Calculated properties

| crystal | space group | case | method | remark | result |
|---|---|---|---|---|---|
| In-Ga-O in the amorphous phase (In:Ga at. ratio 1:2) | - | O atom (bonded to 3 Ga; 3.11 Å from the defect) at an O vacancy (charge +2; the missing O was bonded to 3 Ga; nearest metals Ga at 2.2 Å, Ga at 2.6 Å, Ga at 2.6 Å, Ga at 3.1 Å and Ga at 3.2 Å) | r2SCAN | such values missed their lab check; a learned potential made the glass; includes a lasting rearrangement of the glass; the sign means little, as η is near 1 | quadrupole coupling C_Q of ¹⁷O 5.49 MHz; field-gradient asymmetry η 0.97 |
| zinc blende SiGe | F-43m | Ni on the Si site (Ni<sub>Si</sub>), an ordered alloy, charge -1, spin 1/2, about Cs symmetry, nucleus: Ge with 1 Ni at 2.29 Å and 3 Si at 2.35 to 2.43 Å, 2.29 Å from the atom with the most spin | HSE06 | not the lowest state that a search found; not HSE06's ground state; the isotropic part lacks core polarization | isotropic ⁷³Ge hyperfine coupling a 17.4 MHz; axial ⁷³Ge hyperfine coupling b (A∥ = a + 2b) 3.75 MHz |